With RPBE on r2SCAN geometries, we obtain for Ga on Hf's site in amorphous Hf41Si11N48 (mean over sites) (remark: not checked against measurements; a learned potential made the glass; some hops differ from the host atom's; only 1 site gave a value; sites were chosen for an easy hop of the host's atom) a binding energy to a neighbouring Hf vacancy (positive if they attract) of -0.07 eV and an activation energy of the vacancy hop relative to Hf's own (barrier difference less binding) of -0.95 eV.